DFT results

At the DFT-PBEsol level, BaMn2PSb [I4mm] shows a net moment of 0.68 μB/atom.
Measurements on Fe2O3 (α (hematite), R-3c) at ambient pressure find a saturation moment per atom of 0.002 μB (in a saturating field, along perpendicular to [111], weak ferromagnetic moment of canted antiferromagnet). According to vdW-DF-cx, alpha-Fe2O3 [R-3c] (at 10 GPa) (remark: doubtful: the result may owe much to the strain of another method's geometry) has a net moment of 0.40 μB/atom.
According to MGGAC, MgCoFe2B [P4/mmm] has a net moment of 1.25 μB/atom.
According to rVV10, ReMo3S7Se [P3m1] has a net moment of 0.05 μB/atom.
According to r2SCAN+D3(BJ), S6 Sn1 Ti1 V1 [Cm] has a net moment of 0.11 μB/atom.
According to DFT-PBEsol, L12 TiCo3 [Pm-3m] (+1.6% uniaxial strain along [111]) (remark: doubtful) has a net moment of 0.69 μB/atom.
According to DFT-r2SCAN, Al2 C1 Cr5 N2 [R3̄m] (in the ferromagnetic phase) has a net moment of 0.89 μB/atom.
At the DFT-r2SCAN level, Y2FeO4 [I4/mmm] (at 2 GPa) (remark: doubtful: the k-mesh, or the interpolation on it, may be too coarse) shows a net moment of 0.48 μB/atom.